Calculated properties

Q: What does r2SCAN meta-GGA give for the (001) surface plane of palladium (Pd) (Fd-3m) (4.8-Å-thick slab)?
A: The specific surface energy is 1.62 J m-2.
In experiments on Pd (fcc, Fm-3m), the mean surface energy is 2.1 J/m².

Task: estimate the HSE06@PBE result for a neutral Se monovacancy (site 6 of 7) in SSe7W4 (P3m1) (36-atom supercell) (remark: doubtful).
Answer: computed maximum gap around the Fermi energy 0.772 eV

Q: What does HSE06@PBE give for the (100) surface of R-Nb2O5 (C2/m) (19.3 Å film)?
A: The ionization potential (IP) is 7.00 eV.
In experiments on Nb2O5 (phase not stated), the ionisation energy is 7.79 eV.

Q: What does DFT (PBE) give for wurtzite BAs (P63mc)?
A: The lattice parameter a is 3.389 Å and the c-axis length is 5.608 Å.